Computed values

Ba3Sr3PbSnO2 in P-4m2 was studied in PBE0 (remark: doubtful: it includes the strain energy of another functional's geometry), where its alloy formation enthalpy from the P4/mmm parent compounds Sr6PbSnO2 and Ba6PbSnO2 equals 14.54 meV atom⁻¹.